DFT results

PBEsol predicts that orthorhombic K₂Se₂Zn (space group Ibam, no. 72) (in the K₂ZnTe₂ lattice) (remark: without LO-TO splitting) has an ω_max(Γ) of 198 cm-1.

PET-OMAD-S (machine-learned potential) predicts that trigonal C₄Si₃Ti (space group P3m1, no. 156) (remark: without LO-TO splitting) has an ω_max(Γ) of 855 cm-1.

PET-OMAD-S (machine-learned potential) predicts that trigonal Hg₃Se₂Te (space group P3m1, no. 156) (remark: without LO-TO splitting) has an ω_max(Γ) of 172 cm-1.

r2SCAN predicts that orthorhombic Mg₅Se₄Te (space group Immm, no. 71) (remark: without LO-TO splitting) has an ω_max(Γ) of 296 cm-1.

SevenNet-l3i5 (machine-learned potential) gives Ag4Al (space group Immm) (on the lattice of Mg4Al) (remark: without LO-TO splitting) an ω_max(Γ) of 92 cm-1.

r2SCAN gives tetragonal PtRuSc₂ (space group P4/mmm, no. 123) (remark: without LO-TO splitting) an ω_max(Γ) of 334 cm-1.

PET-OMat-S (machine-learned potential) gives orthorhombic AsIn₄Sb₃ (space group Pmm2, no. 25) (+1% (001) biaxial strain) (remark: without LO-TO splitting) an ω_max(Γ) of 188 cm-1.

PET-OMat-S (machine-learned potential) gives tetragonal KMnS₂ (space group I4̄m2, no. 119) (remark: not the ground state; without LO-TO splitting) an ω_max(Γ) of 311 cm-1.